We ran BEEF-vdW on La$_{3}$Ga$_{6}$Si$_{5}$Ge [R3] (remark: doubtful: it includes the strain energy of another functional's geometry) and found that its LaGa$_{2}$Ge$_{2}$–LaGa$_{2}$Si$_{2}$ mixing energy (P-3m1 endmembers as reference) is 0.167 meV/atom.